Simulation summary

We ran PBE on Al4BGaN6 (space group Cm) (under 9 GPa pressure) and found that its orientationally averaged effective hole mass (harmonic average) is 0.838 m₀.